Calculated properties

Task: estimate the GGA-PBE result for Ga2 Li1 Pd1 (#225).
Answer: average DOS within approximately ±0.2 eV of the Fermi level 0.266 states/eV per atom and mean Fermi speed 10.01 10⁵ m/s